Computed values

Crystal; System; Theory; Remark; Initial-state Ga 1s binding-energy shift (relative to its element's mean in the defect-free film) [eV]; Initial-state Ga 1s binding-energy shift (relative to the same atom without the defect) [eV]
InGaZnO4 with an amorphous structure; "Ga atom (bonded to 4 O; 3.73 Å from the defect) at an O vacancy holding one H (charge +1; as H on metal; the missing O was bonded to 3 In and 1 Zn; nearest metals Zn at 1.8 Å, In at 2.2 Å, In at 2.3 Å, In at 2.5 Å and Zn at 3.0 Å)"; DFT-r2SCAN; "not checked against measurements; a learned potential made the glass; without the cell's charged background, about 0.2 eV higher per unit of positive charge; with the core hole its sign may differ"; -0.08; 0.04